First-principles data

Crystal, Symmetry, Method, Remark, Result
rhombohedral Sr2SI2, R-3m, mBJ, -, directionally averaged hole effective mass (harmonic mean) 0.965 mₑ
cubic VSrO3, Pm-3m, rMS-RPBEl, -, "near-Fermi-level density of states (DOS, window half-width ≈ 0.2 eV) 0.299 states/eV per atom; spin polarization near the Fermi level 96.44 %; highest spin moment of any atom 1.037 μB"
tetragonal AlAgSe2, P42/m, HSE06, -, bulk modulus B 6 GPa
orthorhombic AlIn5P4Sb2, Pmm2, PET-OMat-S (machine-learned potential), without LO-TO splitting, highest phonon wavenumber at q = 0 (without LO–TO splitting) 342 cm-1